Simulation summary

Task: estimate the DFT-r2SCAN result for OsRuSc2 (#225).
Answer: solar absorptance of a flat surface 37 %, −ε′/ε″ (633 nm) 0.00, 633 nm reflectivity 31 %, light transmittance τv of a layer of thickness 10 nm under daylight illumination 36 %, polarization contrast in reflectance at 633 nm 0 points and median-to-maximum ratio of the plasma frequencies along the three principal axes 1

Q: What does r2SCAN+rVV10 give for Tl2Ba (#194)?
A: The hyperbolic bandwidth is 0.00 eV, the CIE 1976 a,b chroma is 8, the CIELAB lightness is 84, the CIELAB a* is 1, the b* color value (+ yellow, − blue) is 7 and the lowest principal plasma energy is 1.33 eV.